Calculated properties

Q: What does PBEsol+DMFT give for orthorhombic perovskite NaCoF3 (remark: not the ground state)?
A: The largest lasting moment of a d shell in the paramagnet is 2.926 μB and the largest instantaneous moment of a d shell is 2.938 μB.

Task: estimate the PBEsol+DMFT result for ordered Ta0.5Nb0.5Co2 (P-6m2).
Answer: largest lasting moment of a d shell in the paramagnet 0.375 μB and largest instantaneous moment of a d shell 1.758 μB

Task: estimate the PBEsol+DMFT result for the (001) surface of Y3Fe4Ga4 (I-43m) (3.6 Å film).
Answer: largest lasting moment of a d shell in the paramagnet 1.762 μB, largest instantaneous moment of a d shell 2.325 μB and mass enhancement of the quasiparticles 3.819

Q: What does PBEsol+DMFT give for Mn substituting for Cu (next to 4 Ag and 8 Al) in AgCu3Al12 (Fmmm) (1 in 6)?
A: The largest lasting moment of a d shell in the paramagnet is 2.826 μB and the largest instantaneous moment of a d shell is 3.122 μB.

Task: estimate the PBEsol+DMFT result for Si_Sn (site 1 of 3) in MgMn6Sn6 (P6/mmm) (16.7% Si).
Answer: largest lasting moment of a d shell in the paramagnet 2.221 μB and largest instantaneous moment of a d shell 2.771 μB

Q: What does PBEsol+DMFT give for v_O^{0} (site 1 of 3) in Pb3Mn3P2TeO14 (P321) (46-atom cell) (remark: not the ground state)?
A: The largest lasting moment of a d shell in the paramagnet is 4.839 μB and the largest instantaneous moment of a d shell is 4.856 μB.

Task: estimate the PBEsol+DMFT result for hexagonal PdTe.
Answer: largest lasting moment of a d shell in the paramagnet 0.028 μB, largest instantaneous moment of a d shell 0.747 μB and mass enhancement of the quasiparticles 1.032

Q: What does PBEsol+DMFT give for Co substituting for Cr in Ba2CrNbO6 (Fm-3m) (1 in 4) (remark: not the ground state)?
A: The largest lasting moment of a d shell in the paramagnet is 3.761 μB and the largest instantaneous moment of a d shell is 3.793 μB.

Q: What does PBEsol+DMFT give for the (11-20) facet of MnNiSn (P63/mmc) (4.3 Å film)?
A: The largest lasting moment of a d shell in the paramagnet is 3.720 μB and the largest instantaneous moment of a d shell is 3.829 μB.

Task: estimate the PBEsol+DMFT result for Be substituting for Fe in L12 Ni3Fe (Pm-3m) (1 in 8).
Answer: largest lasting moment of a d shell in the paramagnet 2.547 μB and largest instantaneous moment of a d shell 2.765 μB

Task: estimate the PBEsol+DMFT result for Cr_Te^{0} in NiCr2Te4 (I41/amd) (28-atom cell).
Answer: largest lasting moment of a d shell in the paramagnet 4.783 μB and largest instantaneous moment of a d shell 4.808 μB

Task: estimate the PBEsol+DMFT result for v_Y^{0} in YFeB (P4/nmm) (24-atom cell).
Answer: largest lasting moment of a d shell in the paramagnet 0.466 μB and largest instantaneous moment of a d shell 1.777 μB

Task: estimate the PBEsol+DMFT result for Be_Al (site 1 of 3) in MoAl5 (P6322) (1 in 40).
Answer: largest lasting moment of a d shell in the paramagnet 0.078 μB and largest instantaneous moment of a d shell 1.730 μB

Q: What does PBEsol+DMFT give for a (001) film of MgRuO4 (about 8 Å thick ({101} on the underlying tetragonal axes), with Se for the outermost O)?
A: The largest lasting moment of a d shell in the paramagnet is 1.444 μB and the largest instantaneous moment of a d shell is 2.099 μB.

Q: What does PBEsol+DMFT give for Y2Pd6Si (R-3m)?
A: The largest lasting moment of a d shell in the paramagnet is 0.000 μB, the largest instantaneous moment of a d shell is 0.699 μB and the mass enhancement of the quasiparticles is 1.013.

Q: What does PBEsol+DMFT give for NbMoW6 (Pmmm)?
A: The largest lasting moment of a d shell in the paramagnet is 0.062 μB, the largest instantaneous moment of a d shell is 1.716 μB and the mass enhancement of the quasiparticles is 1.022.

Q: What does PBEsol+DMFT give for CuFeSb (R-3m)?
A: The largest lasting moment of a d shell in the paramagnet is 1.074 μB and the largest instantaneous moment of a d shell is 2.008 μB.

Task: estimate the PBEsol+DMFT result for Sr3Ta2TiO9 (P-3m1).
Answer: largest lasting moment of a d shell in the paramagnet 0.257 μB and largest instantaneous moment of a d shell 1.343 μB

Q: What does PBEsol+DMFT give for the (100) facet of ZrCoPt2 (I4/mmm) (3.9 Å film)?
A: The largest lasting moment of a d shell in the paramagnet is 1.620 μB, the largest instantaneous moment of a d shell is 1.877 μB and the mass enhancement of the quasiparticles is 3.695.

Task: estimate the PBEsol+DMFT result for BaRuO3 (Imma).
Answer: largest lasting moment of a d shell in the paramagnet 1.006 μB, largest instantaneous moment of a d shell 1.760 μB and mass enhancement of the quasiparticles 2.146

Q: What does PBEsol+DMFT give for Rb2NaTiF6 (Fm-3m)?
A: The largest lasting moment of a d shell in the paramagnet is 0.975 μB and the largest instantaneous moment of a d shell is 1.212 μB.

Task: estimate the PBEsol+DMFT result for the (010) facet of Sc3Ru2Co (Cmmm) (6.6 Å film).
Answer: largest lasting moment of a d shell in the paramagnet 0.583 μB, largest instantaneous moment of a d shell 1.481 μB and mass enhancement of the quasiparticles 1.488

Q: What does PBEsol+DMFT give for Ti_Ge^{0} in TiPdGe (F-43m) (24-atom cell)?
A: The largest lasting moment of a d shell in the paramagnet is 0.101 μB and the largest instantaneous moment of a d shell is 1.636 μB.

Q: What does PBEsol+DMFT give for Va_O^{0} (3-fold site) in SrAlVO5 (C2/c) (32-atom cell)?
A: The largest lasting moment of a d shell in the paramagnet is 0.971 μB and the largest instantaneous moment of a d shell is 1.563 μB.